r2SCAN predicts that interstitial Ar in W [Im-3m] (under 1 bar of Ar, if no compound forms) (remark: not checked against measurements; the small cell strains the interstitial, raising its energy) has a base-10 logarithm of the solid solubility of argon at 100 °C in atoms per matrix atom of -215.4, a base-10 logarithm of the solid solubility of argon at 400 °C in atoms per matrix atom of -122.4 and a base-10 logarithm of the solid solubility of argon at 800 °C in atoms per matrix atom of -79.3.